Simulation summary

## acetylacetonate complex Ir(acac)(CO)<sub>2</sub>* splitting into Ir(acac)(CO)* and CO* on Ir(211) precovered to 2.2 B per nm², 1.82 nm² cell, acac: acetylacetonate
RPBE//rev-vdW-DF2 results
E<sub>a</sub> from the adsorbed reactant: 0.42 eV
apparent activation energy relative to the gas-phase reactant: -1.41 eV